{"formula": "Σ5 (210)[001] symmetric tilt grain boundary in CsCl-type RuAl", "xc": "DFT-r2SCAN", "remark": "not checked against measurements", "work of separation of the interface [J/m²]": 3.83}